First-principles data

4H-SiC, Ga_{Si}-Be_{Si} complex, in its lowest form at each charge by HSEsol (remark: the spin is unsure; not checked against measurements) → acceptor ionization energy (1-/0) 0.36 eV, linear pressure coefficient of ε(0/-1) − E_VBM 1 meV/GPa, pressure dependence of the (0/-1) level depth below EC, d(EC − ET)/dP 1 meV/GPa
Si, Sb_{Si}-S_{Si} complex, in its lowest form at each charge by DD-r2SCAN → (0/1+) CTL above the VBM 0.97 eV, linear pressure coefficient of ε(+1/0) − E_VBM -6 meV/GPa, pressure dependence of the (+1/0) level depth below EC, d(EC − ET)/dP -11 meV/GPa
stibnite Sb₂S₃, Auᵢ by r2SCAN+rVV10 with HSE06 band edges (remark: a lower state may be missing; spin-orbit coupling matters here, and is left out; less sure for a partly filled d or f shell) → (1-/1+) CTL above the VBM 1.21 eV, (1-/1+) CTL below the CBM 0.61 eV
Ga1 P1, Hf_{Ga}, net spin 0 μB at charge +1 and 1 μB at charge 0 by DD-r2SCAN → (0/1+) CTL above the VBM 1.55 eV, donor ionization energy (0/1+) 0.80 eV
corundum (Al₂O₃), Zn_{Al}-Si_{Al} complex, in its lowest form at each charge by DD-r2SCAN (remark: the pair may not be bound; its two charges lie on unlike sites or axes; not checked against measurements) → (2-/0) CTL above the VBM 8.77 eV, linear pressure coefficient of ε(0/-2) − E_VBM 40 meV/GPa, pressure dependence of the (0/-2) level depth below EC, d(EC − ET)/dP 10 meV/GPa
clausthalite (PbSe), Ta_{Pb} by DD-RSH-CAM + a hydrogenic model with r2SCAN's band mass (remark: spin-orbit coupling matters here, and is left out; less sure for a partly filled d or f shell; this method missed its lab check) → (2+/3+) CTL above the VBM 0.54 eV, (2+/3+) CTL below the CBM 0.00 eV, (1+/2+) CTL above the VBM 0.54 eV, (1+/2+) CTL below the CBM 0.00 eV, (0/1+) CTL above the VBM 0.54 eV, donor ionization energy (0/1+) 0.00 eV
bixbyite In2O3 (space group Ia-3), Rh on In's site, on the In site with 6 O neighbours at a mean 2.18 Å, net spin 1 μB at charge +1 and 0 μB at charge 0 by r2SCAN (remark: this method missed its lab check) → (0/1+) CTL above the VBM 0.96 eV, donor ionization energy (0/1+) 0.71 eV
low quartz (SiO₂), Va_{O}-Va_{O} complex, net spin 0 μB at charge 0 and 1 μB at charge -1, in a metastable form at charge 0 by HSE06 → acceptor ionization energy (1-/0) 6.83 eV, (1-/0) CTL below the CBM 0.99 eV
Al1 N1, Zn_{Al}-Mg_{Al} complex, in its lowest form at each charge by DD-r2SCAN (remark: the spin is unsure; not checked against measurements) → (0/1+) CTL above the VBM 0.60 eV, linear pressure coefficient of ε(+1/0) − E_VBM -4 meV/GPa, pressure dependence of the (+1/0) level depth below EC, d(EC − ET)/dP 48 meV/GPa
beta-Si₃N₄, Si_{N}-Al_{Si} complex, on the N site with 3 Si neighbours at a mean 1.73 Å, net spin 1 μB at charge +3 and 0 μB at charge +2, in a metastable form at charge +3 by HISS (remark: it has rearranged away from the named sites; one charge is never the lowest (negative U); this method missed its lab check) → (2+/3+) CTL above the VBM 0.39 eV, (2+/3+) CTL below the CBM 6.23 eV
monoclinic HfO₂ (space group P2₁/c), Va_{O}-Y_{Hf} complex, on the O site with 3 Hf neighbours at a mean 2.08 Å, net spin 1 μB at charge 0 and 0 μB at charge -1 by HSE06 → acceptor ionization energy (1-/0) 4.54 eV, (1-/0) CTL below the CBM 1.17 eV
CaF2 (space group Fm-3m), interstitial Pt by DD-RSH-CAM (remark: a lower state may be missing; spin-orbit coupling matters here, and is left out; less sure for a partly filled d or f shell; the host's gap may be too wide; this method missed its lab check) → (1+/2+) CTL above the VBM 6.61 eV, (1+/2+) CTL below the CBM 6.74 eV, (0/1+) CTL above the VBM 7.87 eV, donor ionization energy (0/1+) 5.48 eV, (2-/0) CTL above the VBM 9.62 eV, (2-/0) CTL below the CBM 3.73 eV
cubic Sc2O3 (space group Ia-3), Nb on Sc's site, on the 8a site with 6 O neighbours at a mean 2.12 Å by r2SCAN with HSE06 band edges (remark: less sure for a partly filled d or f shell; the host's gap may be too narrow) → (1+/2+) CTL above the VBM 3.57 eV, (1+/2+) CTL below the CBM 2.13 eV, (0/1+) CTL above the VBM 4.44 eV, donor ionization energy (0/1+) 1.25 eV, acceptor ionization energy (1-/0) 4.87 eV, (1-/0) CTL below the CBM 0.82 eV
ordered Hf₀.₅Zr₀.₅O₂ (space group Cmmm), Re_{Hf} by HSE06 (remark: spin-orbit coupling matters here, and is left out; less sure for a partly filled d or f shell; the host's gap may be too narrow) → (2+/3+) CTL above the VBM 1.65 eV, (2+/3+) CTL below the CBM 3.71 eV, (1+/2+) CTL above the VBM 2.19 eV, (1+/2+) CTL below the CBM 3.17 eV, (0/1+) CTL above the VBM 2.52 eV, donor ionization energy (0/1+) 2.84 eV
hexagonal La₂O₃ (space group P3̄m1), N_{O}, net spin 0 μB at charge +7 and 1 μB at charge +6, in a metastable form at charge +6 by r2SCAN (remark: it has rearranged away from the named sites; one charge is never the lowest (negative U); an unsure charge correction; this method missed its lab check) → (6+/7+) CTL above the VBM 2.93 eV, (6+/7+) CTL below the CBM 1.30 eV
isolated arsenic adatom on an unsupported 2H-WS₂ monolayer by r2SCAN+rVV10 with spin–orbit coupling (remark: such values missed their lab check) → (0/1+) CTL above the VBM 0.15 eV, donor ionization energy (0/1+) 1.56 eV, (+1/0) transition level referenced to vacuum -5.57 eV, acceptor ionization energy (1-/0) 1.64 eV, (1-/0) CTL below the CBM 0.07 eV, (0/-1) transition level referenced to vacuum -4.08 eV
PbZrO3 (space group Pbam), Ge on Zr's site by HSE06 (remark: the carriers may be the host's own; a charge may not be stable; the host's gap is unsure) → (0/3+) CTL above the VBM 0.48 eV, (0/3+) CTL below the CBM 3.45 eV
luzonite-type Ga₀.₇₅Al₀.₂₅As, Pdᵢ, an ordered alloy by DD-RSH-CAM (remark: a lower state may be missing; less sure for a partly filled d or f shell; this method missed its lab check) → (0/1+) CTL above the VBM 0.18 eV, donor ionization energy (0/1+) 1.71 eV
ordered Mg₀.₂₅Zn₀.₇₅Se (space group P4̄3m), Sn_{Zn}, an ordered alloy by G0W0 from r2SCAN + r2SCAN relaxation energies (remark: the host's gap may be too narrow; not converged with the cell's size; not checked against measurements) → (1+/2+) CTL above the VBM 1.45 eV, (0/1+) CTL above the VBM 1.74 eV
β-Ga₂O₃, Va_{O}-S_{O} complex, on the O site with 3 Ga neighbours at a mean 1.91 Å and the O site with 3 Ga neighbours at a mean 1.91 Å, net spin 0 μB at charge +2 and 1 μB at charge +1, in a metastable form at charge +2 by HSE06 (remark: one charge is never the lowest (negative U)) → (1+/2+) CTL above the VBM 3.27 eV, (1+/2+) CTL below the CBM 0.94 eV
Ga3AlP4 (space group P-43m), La on Ga's site, an ordered alloy by G0W0 from r2SCAN + r2SCAN relaxation energies (remark: not converged with the cell's size; less sure for a partly filled d or f shell; a charge may not be stable; not checked against measurements) → (0/1+) CTL above the VBM -0.05 eV
zircon (ZrSiO₄), Ce_{Si} by G0W0 from r2SCAN + r2SCAN relaxation energies (remark: less sure for a partly filled d or f shell; the host's gap may be too narrow; not converged with the cell's size; not checked against measurements) → acceptor ionization energy (1-/0) 5.11 eV
O1 Zn1, Va_{Zn}-In_{Zn} complex, net spin 1 μB at charge 0 and 0 μB at charge -1 by DD-r2SCAN → acceptor ionization energy (1-/0) 1.32 eV, (1-/0) CTL below the CBM 2.03 eV
wurtzite GaN (space group P63mc), Ge on Ga's site next to a vacancy of Ga, net spin 2 μB at charge 0 and 1 μB at charge -1 by r2SCAN (remark: this method missed its lab check) → acceptor ionization energy (1-/0) 1.00 eV, (1-/0) CTL below the CBM 1.36 eV